| formula | functional | remark | energy difference ΔE with respect to the Pca21 phase [meV atom⁻¹] |
|---|---|---|---|
| c-hafnium oxide | r²SCAN | doubtful: it includes the strain energy of another functional's geometry | 54.56 |